Simulation summary

Compound & System & Method & Remark & Principal ²⁷Al hyperfine coupling of smallest magnitude [MHz] & ²⁷Al principal hyperfine constant A$_{ii}$ (middle in magnitude) [MHz] & ²⁷Al principal hyperfine constant A$_{ii}$ (largest in magnitude) [MHz] \\
\hline
AlN & (Y$_\text{Al}$–V$_\text{Al}$) defect complex, charge -2, spin 1/2, about Cs symmetry, nucleus: Al with 4 N at 1.86 to 1.92 Å, 1.86 Å from the atom with the most spin, mean of 2 alike & DFT-HSE06 & the isotropic part lacks core polarization & -26.6 & -29.1 & -29.2 \\
sapphire (Al$_{2}$O$_{3}$) & Tc$_\text{Al}$, charge -1, spin 1/2, about C3 symmetry, nucleus: Al with 6 O at 1.87 to 1.98 Å, 2.65 Å from the atom with the most spin & DFT-HSE06 & the isotropic part lacks core polarization & -4.85 & -8.01 & -8.01 \\